When the reaction SiH3CH3* → CH3* + SiH3* on Ru/Si-terminated CsCl-type RuSi(110) precovered with 8.2 CH3 per nm² (0.97 nm² cell) is calculated with r²SCAN+rVV10//rev-vdW-DF2 (remark: not checked against measurements; the surface itself rearranges; the layer rearranges into a higher form than its reference, and a lower one may exist), the ΔEr (each adsorbed species calculated separately) is 1.11 eV. When the B-C pair (B_Si–C_Si) in β-silicon nitride (overall spin moment 1 μB when the defect charge is 0, 0 μB when it is -1, metastable arrangement when it is 0) is calculated with HSE06 (remark: the pair isn't bound at some charges), the mass-weighted displacement ΔQ between charge states 0 and -1 is 1.10 amu^½ Å and the peak atomic displacement for the 0/-1 charge-state pair is 0.11 Å. When one impact of a neutral 50 eV Ar atom on Br-terminated Si(100)-(2×1) (one Br per dimer atom) (incident at 30° from the normal, on a line that passes 1.79 Å from Br 2.1 Å above the top and 1.40 Å from Si at the top, slab at 0 K, at the moment of the greatest force on the projectile) is calculated with PBEsol on r²SCAN geometries (remark: not checked against measurements; one trajectory, not a mean), the potential energy V (zero for the slab at rest with the projectile far away) is 23.80 eV. When NH2 adsorbed on Ir(211) with an F precoverage of 12.8 nm⁻² (lateral cell area: 1.09 nm²) is calculated with rev-vdW-DF2 (remark: the layer rearranges into a higher form than its reference, and a lower one may exist), the net atoms-in-molecules (AIM) charge of the adsorbate is -0.03 e, the ΔΦ_ads is -0.49 eV and the top harmonic vibrational frequency of the adsorbed species is 3335 cm⁻¹. We ran r²SCAN+rVV10 on wurtzite AlN co-doped with Zn (8.33% of cation sites) and Hf (8.33% of cation sites) (Al40Zn4Hf4N48 SQS (one configuration), (0001) film strained biaxially by +1%, homogeneous +P to -P or reverse switching through the layered hexagonal structure) (remark: not checked against measurements) and found that its switching barrier Eb is 291.4 meV per formula unit, its energy of the polarization-reversed state with respect to the starting state, for a fixed dopant arrangement is 0.8 meV per formula unit and its half the switched polarization along c is 120.4 μC/cm². We ran rev-vdW-DF2 on SiH3CH3 on Si-terminated C54 TiSi2(111) with preadsorbed CH3 (10.3 nm⁻²) (lateral cell area: 1.36 nm²) (remark: the surface itself rearranges; the layer rearranges into a lower form than its reference; the layer has a lower arrangement that the search missed; may include a further rebuilding of the surface) and found that its length of the C–H bond in the adsorbed state is 1.10 Å, its length of the C–Si bond in the adsorbed state is 1.88 Å and its r_max(Si–H), adsorbate-internal bonds is 1.50 Å. When loss of SiH3 from adsorbed Si3H8, giving SiH3SiH2* and SiH3*, on Si-terminated Mo3Si(110) already carrying 3.7 PF3 per nm² (lateral cell area: 1.35 nm²) is calculated with rev-vdW-DF2 (remark: this method missed its lab check on clean surfaces' barriers; the layer rearranges into a higher form than its reference, and a lower one may exist), the intrinsic activation energy of the surface step, from the adsorbed reactant is 1.01 eV, the reverse barrier height, Eb,rev, from products at infinite separation on the surface is 1.66 eV, the transition-state energy relative to the gas-phase reactant is -0.40 eV and the TS energy shift, covered minus clean surface, gas-referenced is 1.30 eV. When a Ga atom (bonded to 4 O; 2.72 Å from the defect) at interstitial H (charge +1; as a hydroxyl; nearest metals Ga at 2.7 Å, Ga at 2.7 Å, In at 2.8 Å, In at 2.8 Å and In at 3.0 Å) in a-In–Ga–Zn–O with cation ratio In:Ga:Zn = 4:1:1 is calculated with r2SCAN (remark: not checked against measurements; a learned potential made the glass; without the cell's charged background, about 0.2 eV higher per unit of positive charge; with the core hole its sign may differ), the initial-state contribution to the Ga 1s binding energy shift from the average over Ga atoms in the defect-free film is 0.23 eV and the initial-state Ga 1s core-level binding energy shift relative to the same atom in the defect-free structure is 0.20 eV. When a C atom (bonded to 3 H and Pt; one of 2 alike) of intact adsorbed Pt(MeCp)Me3 on bare RuAl (110) substrate (surface coverage 1.00 nm⁻²) is calculated with r²SCAN ΔSCF on r²SCAN+rVV10 geometries (remark: not checked against measurements; partly dissociated, with a bond stretched by over 18%; at best metastable, as a reacted form is lower), the C 1s XPS chemical shift vs. C bonded to 3 H and Pt in gas-phase (MeCp)PtMe3 (adsorbate-free surface work function added) is -1.30 eV, the initial-state part of the C 1s shift (relative to C bonded to 3 H and Pt in gaseous Pt(MeCp)Me3, after adding the adsorbate-free surface's work function) is 0.76 eV and the final-state (screening) part of the C 1s shift (relative to C bonded to 3 H and Pt in gaseous Pt(MeCp)Me3, after adding the adsorbate-free surface's work function) is -2.06 eV. We ran optB88-vdW//rev-vdW-DF2 on CH3OH* → CH3O* + H* on Ru(0001) precovered with 1.3 dmbd nm⁻² (1.59 nm² cell, dmbd: 2,3-dimethylbutadiene) (remark: the same calculation in rev-vdW-DF2 missed its lab check on clean surfaces' barriers; the clean surface's cell may differ in width) and found that its TS energy shift, covered minus clean surface, gas-referenced is -0.07 eV. When the band of the Si-O stretch of OH bonded to Si (one mode per cell) at the reacting site after the step O-HfCl3* + MeOH → O-HfCl2(OMe)* + HCl (earlier: HfCl4 binds at O-H and loses Cl as HCl) on OH-terminated α-cristobalite SiO2(101) with 4.9 single Si-OH groups per nm² (A_cell = 1.6 nm²) is calculated with PBEsol (remark: such values missed their lab check in r2SCAN+rVV10; the product may have lower forms), the wave number (harmonic) is 942 cm⁻¹. We ran r2SCAN on Pt at the Σ13 (431)[-111] symmetric tilt grain boundary in bcc Mo (Mo-site substitution at the loosest site, GB area per solute 1.01 nm²) (remark: this method missed its lab check) and found that its ΔE_seg (bulk Mo substitutional reference, negative = exothermic segregation) is -0.53 eV. We ran r2SCAN on a NH2-treated Ga dangling bond (N3 back-bonded) near the SiO2/GaN interface on the polar faces (interface 1 (SiO2 on Ga-polar GaN(0001)), 0.7 Å into the GaN) (remark: one site in one model; the site was built around H, so may be tight; a lower structure may be missing; the passivant also bonds to other atoms; its depth differs with its charge; not checked against measurements) and found that its Eb (positive if bound) relative to an isolated NH2 radical at fixed charge 0 is 4.10 eV, its energy released on binding a free NH2 radical, EF at the VBM of GaN is 1.92 eV, its binding energy of NH2 relative to the free radical (positive = bound), Fermi energy at the GaN gap centre is 2.97 eV and its NH2 removal energy to a free NH2 radical with EF at the GaN conduction-band minimum is 4.10 eV. When the La-Zr pair (La_Hf–Zr_Hf) in o-hafnia (Pca21, orthorhombic) (charge 0, spin 1/2, about C1 symmetry, nucleus: Zr with 7 O at 1.98 to 2.31 Å, part of the defect, 3.69 Å from the atom with the most spin) is calculated with DD-PBE0 on HSE06 geometries (remark: a lower, rearranged state exists; the isotropic part is numerically unsure by about 3 MHz; the electron may be partly the host's own; the isotropic part lacks core polarization), the isotropic ⁹¹Zr HFCC is 0.10 MHz. We ran ωB97M-V/SMD//B3LYP-D4 on the aqueous cleavage of the Si-H bond of SiH(GeH3)(OH)-H (a cluster model of SiGe) by water (3 further explicit waters, in pure water, associative path) (remark: this method missed its lab check; the change with temperature is unreliable) and found that its Gibbs free energy barrier at 80 °C (largest rise from the reactants or any preceding minimum) is 117.6 kJ mol⁻¹, its log₁₀(k_TST/s⁻¹) per bond (pure H₂O, 80 °C) is -4.5, its Gibbs free energy barrier at 160 °C (largest rise from the reactants or any preceding minimum) is 131.4 kJ mol⁻¹ and its log₁₀(k_TST/s⁻¹) per bond (pure H₂O, 160 °C) is -2.9. When an O atom (bonded to 3 Ga at 1.88 to 1.94 Å) in amorphous Ga-Zn mixed oxide with a molar Ga-to-Zn ratio of 5:1 (defect-free, melt-quenched sample 3) is calculated with LAK on r²SCAN geometries (remark: such values missed their lab check; a learned potential made the glass), the ¹⁷O quadrupole coupling constant (C_Q) is 5.10 MHz. When heavily doped ZnSe (F-43m) with 1.56% substitution of Zn by Al ([Al] = 3.4×10²⁰ cm⁻³) (neutral dopants in a periodic supercell, undoped r2SCAN lattice parameters, without SOC) is calculated with r2SCAN (remark: the same calculation in HSE06 missed its lab check), the EF relative to the VB edge is 2.709 eV, the optical band gap widening is 0.935 eV, the electron effective mass from the plasma frequency is 0.301 mₑ and the unscreened free-carrier plasma energy is 1.25 eV. We ran harmonic transition-state theory on optB88-vdW//rev-vdW-DF2 on the reaction HfCpCl3* + H* → HfCl3* + CpH* on Si-terminated HfSi(210) (axes b < c < a) (remark: the same calculation in rev-vdW-DF2 missed its lab check on barriers; only an estimate, as no saddle converged) and found that its log10 of the forward rate constant in s⁻¹ at 200 °C, per site at unit coverages is -12.5, its log10 of the forward rate constant in s⁻¹ at 300 °C, per site at unit coverages is -8.1, its log10 of the forward rate constant in s⁻¹ at 400 °C, per site at unit coverages is -5.0 and its log10 of the reverse rate constant in s⁻¹ at 300 °C, per site at unit coverages is -2.4. We ran r2SCAN on Os (P63/mmc) (in shear on (0001) along [2-1-10], other stresses relaxed) (remark: not checked against measurements; approximate; only a few wavevectors were tested) and found that its true stress at the onset of the first instability (soft phonon mode) is 20.6 GPa and its engineering shear strain at which the crystal first becomes unstable is 8.4 %. We ran optB88-vdW//rev-vdW-DF2 on the reaction AlH3F* → AlH3* + F* on Al-terminated D023-ZrAl3(110) (remark: the same calculation in rev-vdW-DF2 missed its lab check) and found that its intrinsic activation energy of the surface step, from the adsorbed reactant is 0.17 eV. When I elimination, SiIOCH(CH2N(CH3)2)(CH3)* → SiOCH(CH2N(CH3)2)(CH3)* + I*, on Ni/Si-terminated NiSi(010) (b < a < c axis convention) is calculated with harmonic transition-state theory on optB88-vdW//rev-vdW-DF2 (remark: the same calculation in rev-vdW-DF2 missed its lab check on barriers), the log10 of the forward rate coefficient in s⁻¹ at 200 °C is 10.2, the log10 of the forward rate coefficient in s⁻¹ at 300 °C is 10.6, the log10 of the forward rate coefficient in s⁻¹ at 400 °C is 11.0 and the log10 of the reverse rate constant in s⁻¹ at 300 °C, per site at unit coverages is 9.3. When amorphous InGaZnO4 (quenching rate = 270 K/ps) containing one interstitial O2 molecule (mean over sites beside voids) is calculated with r²SCAN + transition-state theory (remark: a learned potential made the glass; not checked against measurements; it may sooner change its charge at most sites; a lower hop is often missed; one hop doesn't show how mobile it is), the log10 of the lowest-barrier hop's rate per second, charge 0, O2 moving to another site, at 100 °C is -8.5, the log10 of the lowest-barrier hop's rate per second, charge 0, O2 moving to another site, at 250 °C is -2.7 and the log10 of the lowest-barrier hop's rate per second, charge 0, O2 moving to another site, at 400 °C is 0.6. We ran ωB97X-D3(BJ) on the ligand redistribution GeH4(g) + Al(C2H5)3(g) → GeH3CH2CH3(g) + AlH(C2H5)2(g) and found that its entropy of activation at 298 K with respect to the free reactants (singlet channel, 1 bar standard state) is -172.1 J/(mol K) and its zero-point vibrational energy contribution to the enthalpy of activation from separated reactants along the singlet path is 12.3 kJ mol⁻¹. We ran rev-vdW-DF2 on the bond-breaking step Mo(CO)2* → Mo(CO)* + CO* on the Mo/Si-terminated (110) slab of tetragonal MoSi2 and found that its length of the breaking Mo-O bond in the transition state is 2.85 Å, its transition-state imaginary-mode wavenumber with immobile slab atoms, sign dropped is 43 cm⁻¹, its net atomic Bader charges summed over the adsorbate in the transition state is -0.56 e and its ZPE correction to the forward barrier is -0.01 eV. We ran transition-state theory on rev-vdW-DF2//r²SCAN+rVV10 on the etch step (*Ge)(*Si)(*SiH)GeF + HF(g) → (*Ge)(*Si)GeF2 + *SiH2 (HF breaking the Ge-Si dimer bond) on Si0.5Ge0.5(100)-(2×1):H (one H per dimer atom) (reacting Ge with initial Ge–F 1.77 Å, Ge–Si 2.40 and 2.46 Å and Ge–Ge 2.44 Å, 2.46 Å bond cleaved, 1.22 nm² supercell) (remark: r2SCAN+rVV10 missed its lab check on barriers; one random arrangement of the alloy) and found that its log10 of the forward rate per vacant site (s⁻¹) from the gas at a reactant partial pressure of 1 Torr and 25 °C is -12.8, its log10 of the forward rate per vacant site (s⁻¹) from the gas at a reactant partial pressure of 1 Torr and 250 °C is -5.9, its log10 of the forward rate per vacant site (s⁻¹) from the gas at a reactant partial pressure of 1 Torr and 600 °C is -2.2, its common logarithm of the rate coefficient in s⁻¹ for crossing the barrier from the adsorbed state at 25 °C is -11.2, its common logarithm of the rate coefficient in s⁻¹ for crossing the barrier from the adsorbed state at 250 °C is -0.9 and its common logarithm of the rate coefficient in s⁻¹ for crossing the barrier from the adsorbed state at 600 °C is 4.5. We ran rev-vdW-DF2 on the Fe_Mo+O_S complex, two substituents on neighbouring sites, in isolated free-standing monolayer 2H-MoS2 (remark: not checked against measurements) and found that its binding energy (neutral pair from neutral constituents, > 0 is attractive) is -0.23 eV. We ran HSE06 on r²SCAN geometries on a Zn atom (bonded to 4 O; 3.38 Å from the defect) at an O vacancy holding one H (charge -1; as H on metal; the missing O was bonded to 5 Zn; nearest metals Zn at 1.8 Å, Zn at 1.9 Å, Zn at 2.1 Å, Zn at 2.2 Å and Zn at 2.3 Å) in amorphous In-Zn mixed oxide with a molar In-to-Zn ratio of 1:2 (remark: such values missed their lab check; a learned potential made the glass; it may ionize in a larger cell; metals trap two of the electrons, and in HSE06 such forms are almost never as stable as charge +1; the sign means little, as η is near 1) and found that its ⁶⁷Zn C_Q is -13.2 MHz. We ran PBE0-D3(BJ)/SMD//B3LYP-D4 on the aqueous cleavage of the Si-Ge bond of SiH2(GeH3)-GeH3 (a cluster model of SiGe) by water (1 further explicit water, in pure water, an alternative to the lowest path found, direct path with no adduct) (remark: this method missed its lab check; ωB97M-V's barriers for Ge and SiGe are far above those from measured etch rates) and found that its Gibbs free energy barrier at 25 °C (largest rise from the reactants or any preceding minimum) is 146.1 kJ mol⁻¹. We ran r²SCAN + transition-state theory with r²SCAN vibrations on an Al self-interstitial (Al_i) in AlRe2 (I4/mmm, tetragonal) (remark: this method missed its lab check on diffusion in compounds; a lower path may exist) and found that its log10 of the basal-plane defect diffusion coefficient in cm²/s at 300 °C is -3.9. When the protolytic elimination of HF from PtF6 + CH3CH2OH to form Pt(CH3CH2O)F5 in the gas phase is calculated with PBE0-D3(BJ)//ωB97X-D3(BJ) (remark: the same calculation in ωB97M-V missed its lab check on activation energies; strong spin-orbit coupling is left out), the enthalpy of the transition state at 298 K relative to the separated reactants for step 2 of 2 on the triplet pathway is -32.0 kJ mol⁻¹. We ran ωB97M-V/SMD//B3LYP-D4 on the aqueous cleavage of the Si-N bond of SiF3-NHSiH3 (a cluster model of silicon nitride) by water (no further explicit waters, etchant at 1 mol/L, an alternative to the lowest path found, associative path) (remark: this method missed its lab check; ωB97M-V's Si-N barriers are far below those from measured etch rates) and found that its Gibbs free energy barrier at 25 °C (largest rise from the reactants or any preceding minimum) is 105.4 kJ mol⁻¹. We ran transition-state theory on RPBE with r²SCAN+rVV10's prefactor on a single H adatom on Au(111) (remark: the same calculation in r2SCAN+rVV10 missed its lab check on barriers; only a scale, as the barrier is under 3 kT) and found that its single-path hopping rate in the most favorable direction at 25 °C is 1.9e+12 s⁻¹, its single-path hopping rate in the most favorable direction at 100 °C is 2.7e+12 s⁻¹, its single-path hopping rate in the most favorable direction at 250 °C is 4.1e+12 s⁻¹ and its single-path hopping rate in the most favorable direction at 400 °C is 5.1e+12 s⁻¹.